Calculated properties

Zn2InAl3O8 (R-3m) by r2SCAN => formation energy -2.56 eV per atom
PbTa2 (Cmcm) by optB88-vdW (remark: doubtful: it includes the strain energy of another functional's geometry) => formation energy 0.51 eV per atom
AgCd2InSe4 (I-42m) by HSE06 => formation energy -0.66 eV per atom
Al2GaPAs2 (I-4m2) by PBEsol => formation energy -0.43 eV per atom
PdSrTe (P-6m2) by r2SCAN => formation energy -1.29 eV per atom
kesterite Cu2CdGeSe4 (I-4) by r2SCAN => formation energy -0.40 eV per atom
Ti3VSi2Ge2 (Pm) by rMS-RPBEl (remark: doubtful: it includes the strain energy of another functional's geometry) => formation energy -0.56 eV per atom
Pb6HgSe3Te4 (R3m) by r2SCAN => formation energy -0.35 eV per atom
AlHg2AuS4 (I-42m) by PBEsol => formation energy -0.40 eV per atom
Sr2SSe (R-3m) by PET-OMAD-S (machine-learned potential) => formation energy -2.14 eV per atom
Pt6TiAl (P4/mmm) by PBEsol => formation energy -0.83 eV per atom
In5GaSb5As (P3m1) by HSE06 (remark: doubtful: it includes the strain energy of another functional's geometry) => formation energy -0.23 eV per atom
Zn3PbS3Te (P3m1) by r²SCAN+rVV10 => formation energy -0.67 eV per atom
Mo2ZrN3 (P4/nmm) by r²SCAN+SOC => formation energy -0.78 eV per atom
Au2SiSb (R-3m) by PBEsol => formation energy 0.00 eV per atom
Zn2CaSiAs (I4mm) by PET-OMat-S (machine-learned potential) => formation energy -0.33 eV per atom
AuSn2 (Pnnm) by MACE-MPA-0 (machine-learned potential) (remark: doubtful: it relaxed to a cell whose proportions differ from the given one's by over 8%) => formation energy -0.13 eV per atom; vs lab value: AuSn2 (ε, Pbca): formation enthalpy -42.43 kJ/mol (273 K)
Ti2CB (P-3m1) by HSE06 (remark: doubtful: it includes the strain energy of another functional's geometry) => formation energy -0.71 eV per atom
AlGa3PAs3 (Amm2) by HSE06 => formation energy -0.51 eV per atom
AlIn3Sb4 (R3m) by PET-MAD-S 1.6 (machine-learned potential) => formation energy -0.23 eV per atom
MnKCsF2Cl4 (I-4m2) by PBEsol => formation energy -1.89 eV per atom
SnRuIrTi (I-4m2) by r²SCAN+rVV10 => formation energy -0.63 eV per atom
FeTlB2O6 (R-3) by PBEsol (remark: not the ground state) => formation energy -1.70 eV per atom
Ga2In2PSbAs2 (Pm) by r²SCAN+SOC => formation energy -0.33 eV per atom
GaAgMgTe3 (Cm) by LDA => formation energy -0.39 eV per atom
Sn7Si (I-42m) by SCAN+rVV10 => formation energy 0.16 eV per atom
Al2LiKSi2 (P4mm) by HSE06 (remark: doubtful: it includes the strain energy of another functional's geometry) => formation energy -0.11 eV per atom
AlCuRu (P4/nmm) by PBEsol => formation energy -0.27 eV per atom
Al3Au2Sr (P6/mmm) by r2SCAN => formation energy -0.58 eV per atom
TiNbTa4C3 (P3m1) by HSE06 => formation energy -0.76 eV per atom
Zn2IrTi (F-43m) by LAK => formation energy -0.49 eV per atom
Ir2AsPO8 (Imm2) by r2SCAN => formation energy -1.13 eV per atom